DFT results

crystal	symmetry	case	theory	remark	result
CH3CH2CH2CH3 adsorbed on Rh(100)	-	-	detailed balance with unit sticking on r2SCAN+rVV10//rev-vdW-DF2	the same calculation in rev-vdW-DF2 missed its lab check on binding energies	log10(k_des/s⁻¹) at 200 °C 7.8; log10(k_des/s⁻¹) at 300 °C 9.1; log10(k_des/s⁻¹) at 400 °C 10.0
non-crystalline In-Zn oxide of metal composition In:Zn = 2:1	-	O atom (neighbours Zn at 1.90 Å (which has 4 O), In at 2.18 Å (5 O), In at 2.22 Å (6 O), In at 2.40 Å (6 O)), undefected host, quenched structure no. 7	HSE06 ΔSCF on r2SCAN geometries	not checked against measurements; a learned potential made the glass	ΔBE(O 1s) relative to the O mean in the defect-free film 0.43 eV
wurtzite-type AlN(0001) capacitor with Ni-terminated NiSi2(001) electrodes at zero bias	-	8 cation planes thick, fluorite-type NiSi2 strained to fit the film, abrupt single-domain model, polarized from bottom to top, with one N vacancy in the outermost layer at the bottom interface, one per 75 Å², neutral cell	r2SCAN+rVV10	not checked against measurements; an electrode reconstructed	distance from the removed atom's site to the nearest silicon after ionic relaxation 2.98 Å; distance from the removed atom's site to the nearest nickel after ionic relaxation 1.35 Å; distance from the removed atom's site to the nearest nitrogen after ionic relaxation 2.96 Å; distance from the removed atom's site to the nearest aluminum after ionic relaxation 1.79 Å
wurtzite aluminum nitride	-	tungsten-on-aluminum substitution, charge +1, spin 1, about C3v symmetry, nucleus: Al with 4 N at 1.86 to 1.92 Å, 2.96 Å from the atom with the most spin, mean of 3 alike	PBEsol on HSE06 geometries	-	aluminum-27 nuclear quadrupole coupling eQV_zz/h 6.01 MHz; net unpaired spin inside the atomic Voronoi polyhedron 0.019 electrons
Nb(110) surface carrying 13.0 adsorbed hydrogen atoms per nm², with no termination before adsorption	-	removal of one surface atom as Nb(g), periodic surface cell, 0.92 nm² in area	r2SCAN+rVV10	not checked against measurements; an upper bound	removal energy at the easiest site found, with any ligands taken from the surface 8.50 eV
a-HfO2 functionalized with OH at 6.7 groups/nm²	-	S atom (bonded to O of the surface) of adsorbed atomic S, surface concentration Γ = 0.84 nm⁻²	r2SCAN ΔSCF on r2SCAN+rVV10 geometries	its lab check passed, but had no case like this; one small patch, and a learned potential made the glass; a bond of the surface opens	EB(S 2p3/2) (adsorbate-free surface E_vac = 0, calibrated to one experimental line) 167.25 eV
attack of water on silicon (modeled by the Si(SiH3)(OH)2-H cluster), aided by NH3(aq), with rupture of the Si–H bond	-	3 extra explicit H2O, [etchant] = 1 M, associative pathway	LC-ωPBE-D3(BJ)/SMD//B3LYP-D4	this method missed its lab check	Gibbs free energy barrier at 25 °C (largest rise from the reactants or any preceding minimum) 69.5 kJ/mol; common logarithm of the transition-state theory (TST) rate per bond per second in 1 molar etchant at 25 °C 0.6
HfZrO4	Pc	C on O's site next to N on O's site, polar orthorhombic phase, Hf and Zr in alternate (001) planes, charge -1, at a 4-fold site of O and a 3-fold site of O, C1 symmetry, local vibrational mode: the only one, mainly a stretch of N-C	r2SCAN	its lab check passed, but had no case like this	harmonic frequency 844 cm-1; harmonic frequency with ¹³C substituted for ¹²C at the defect C atom 827 cm-1; harmonic LVM frequency (defect nitrogen as ¹⁵N instead of ¹⁴N) 834 cm-1
Si- and Ti-codoped o-HfO2 (Pca2₁), Si at 6.25% and Ti at 6.25% of the cation sublattice	-	σ = 0, single SQS configuration, Hf28Si2Ti2O64	PBEsol	not checked against measurements; the polar phase is strongly distorted; uncertain, as one strain is very soft	B_VRH 152 GPa; Hill-averaged shear modulus 65 GPa
α-cristobalite SiO2(101) with 4.9 single silanols per nm²	-	band of the O-H stretch of weakly hydrogen-bonded OH bonded to Si (the lower in wavenumber of 2 such; one mode per cell) at the reacting site before the step O-SiMe3* + SiCl4 → O-SiCl3* + SiMe3Cl (earlier: SiMe3(NMe2) binds at O-H and loses NMe2 as HNMe2), 1.6 nm² cell	HSE06-D3(BJ)	-	d_avg of the bonds involved in the stretching mode 0.963 Å
amorphous Ga-Zn oxide (Ga:Zn = 5:1)	-	H atom (of a hydroxyl; nearest O at 0.973 and 2.28 Å; its O has Ga at 1.89 Å (which has 4 O), Ga at 1.89 Å (4 O)) at interstitial H (charge +1; as a hydroxyl; nearest metals Ga at 2.4 Å, Ga at 2.4 Å, Ga at 2.8 Å, Ga at 3.0 Å and Ga at 3.1 Å)	r2SCAN	such values missed their lab check, which had only other elements; a learned potential made the glass	²H quadrupolar coupling constant (C_Q) 0.275 MHz; asymmetry parameter η of the electric field gradient tensor 0.09
hydroxylated α-Al2O3(1-102), with 4.1 terminal OH and 4.1 bridging OH per nm²	-	band of the bend of OH bonded to Al (4 modes per cell) at the reacting site before the step O-H* + HfCl4 → O-HfCl3* + HCl, 1.2 nm² cell	PBEsol	not checked against measurements	IR band intensity per simulation cell (electric field along the surface normal) 59 km/mol
Co(CH2CHCH2)(CO)3(a) → Co(CH2CHCH2)(CO)2(a) + CO(a) on Si-terminated CoSi2(111) with 2.7 adsorbed N(CH3)2 per nm²	-	slab area 1.49 × 10⁻¹⁴ cm² per cell	r2SCAN+rVV10//rev-vdW-DF2	the same calculation in rev-vdW-DF2 missed its lab check on clean surfaces' barriers; the path may rise further; any barrier to entering the layer is left out; only an estimate, as no saddle converged	TS energy vs. gas-phase reactant -0.49 eV
polar orthorhombic (Pca21) Hf0.5Zr0.5O2 with Sr on 3.12% of the cation sites and compensating vacancies on 1.56% of the O sites	-	Zr16Hf15SrO63 SQS (one configuration), (111) film strained biaxially by +1%, collective polarization reversal, anions crossing the cation planes, Pbcm-mediated	LDA	not checked against measurements	ΔEsw (switching barrier) 152.3 meV per formula unit; energy of the switched state relative to the initial state, with the dopant sites unchanged 0.6 meV per formula unit; Ps = ΔP/2 along the c axis 66.3 μC/cm2
hydroxylated (0001) surface of wurtzite ZnO with 5.6 bridging OH groups per nm²	-	C atom (bonded to 3 H and C; one of 2 alike) of intact adsorbed iPrOH, surface concentration Γ = 0.92 nm⁻²	PBEsol ΔSCF on r2SCAN+rVV10 geometries	the slab has an unscreened polarization field; the slab's own field lowers the top's lines by roughly 0.2 eV against the substrate's; at best metastable, as a reacted form is lower; a bond of the surface opens	EB(C 1s) (adsorbate-free surface E_vac = 0, calibrated to one experimental line) 288.78 eV
Ir_5/m-ZrO2(-111) (clean surface)	-	best structure from the search, no reaction with the substrate	r2SCAN+rVV10	this method missed its lab check	E/atom above the bulk metal 2.49 eV; binding energy per atom relative to free atoms (positive = bound) 5.09 eV
tetragonal (P42/nmc) Hf0.5Zr0.5O2 with Ca on 3.12% of the cation sites and W on 3.12% of the cation sites	-	stress-free, one quasi-random Hf15Zr15CaWO64 cell	r2SCAN+rVV10	-	V per cation 33.44 Å3
non-crystalline In-Ga oxide of metal composition In:Ga = 2:1	-	O atom (bonded to 3 In and 1 Ga; to 2 In and 1 Ga without the defect; 3.01 Å from the defect) at an O vacancy holding two H (charge 0; as two H on metals; the missing O was bonded to 2 In and 2 Ga; nearest metals Ga at 2.0 Å, Ga at 2.0 Å, In at 2.6 Å, In at 2.6 Å and Ga at 3.5 Å)	r2SCAN	not checked against measurements; a learned potential made the glass; with the core hole its sign may differ	O 1s binding energy shift without final-state effects, relative to the O average in the defect-free film 0.45 eV; defect-induced initial-state shift in the O 1s binding energy of the same atom 0.07 eV
MoSi2(112) surface reaction Si2Cl6* → SiCl2SiCl3* + Cl* (tetragonal structure, Si-terminated slab, 16.9 at./nm² of preadsorbed Si)	-	slab area 1.24 × 10⁻¹⁴ cm² per cell	harmonic transition-state theory on optB88-vdW//rev-vdW-DF2	the same calculation in rev-vdW-DF2 missed its lab check on clean surfaces' barriers; the surface itself rearranges; the layer rearranges into a lower form than its reference; the layer has a lower arrangement that the search missed; counts from the reactant's rearranged layer; DFT didn't follow the whole path; may be too fast, as any rise to the separated fragments isn't counted	log10(k1/s⁻¹), forward step, T = 200 °C 9.5; log10(k1/s⁻¹), forward step, T = 300 °C 10.0; log10(k1/s⁻¹), forward step, T = 400 °C 10.3
diamond cubic silicon	-	cobalt at an interstitial site, charge 0, spin 1/2, about D3d symmetry, nucleus: Si with 4 Si at 2.35 to 2.36 Å, 3.55 Å from the atom with the most spin, mean of 6 alike	r2SCAN on HSE06 geometries	not HSE06's ground state; the isotropic part lacks core polarization	Fermi-contact hyperfine coupling a for silicon-29 -2.39 MHz; axial spin-dipolar term b of the ²⁹Si A-tensor (A∥ = a_iso + 2b) -0.90 MHz
SiCl4 on Si-terminated tetragonal WSi2(112) in the presence of preadsorbed tungsten (18.5 × 10¹⁴ atoms/cm²)	-	slab area 1.24 × 10⁻¹⁴ cm² per cell	optB88-vdW//rev-vdW-DF2	the same calculation in rev-vdW-DF2 missed its lab check on clean surfaces; an adsorbed state may be short-lived; it may split as it lands; the layer is metastable; it binds differently on the clean surface	adsorption energy penalty vs. the clean surface (positive = weaker binding) -0.89 eV
pseudomorphic Al0.25Ga0.75N on GaN(0001)	-	added F atom (bonded to 2 Ga at 1.92 to 1.94 Å with an angle of 141°; 2.2 Å into the GaN from the interface at the Ga face (0001) of GaN) at an N vacancy with added F (charge 0; 2.2 Å into the GaN from the interface at the Ga face (0001) of GaN) in a stack	HSE06 ΔSCF	atoms' shifts narrowly missed their lab check; one small model of the interface; the alloy is an ordered stand-in	F 1s BE referenced to the GaN VBM (calibrated to a single experimental peak) 683.39 eV
aluminum antimonide (AlSb)	No. 216	antimony recoil atom, E_PKA = 10.9 eV, single run, coordination 4 Al, 144-atom box, 0 K, recoil angle ≈3° to [-1-1-1] and 3° to a PKA-to-neighbor bond vector, impact parameter b = 0.1 Å for Al 2.7 Å ahead	HSE06 on r2SCAN geometries	not checked against measurements	stored energy E_stored of the displacement damage after structural relaxation 4.92 eV
amorphous In-Ga-Zn oxide (In:Ga:Zn = 2:3:1)	-	O atom (bonded to 2 In and 1 Ga at 1.80 to 2.14 Å), defect-free, quenched sample 6	r2SCAN with semicore states	such values missed their lab check; a learned potential made the glass	¹⁷O C_Q 4.91 MHz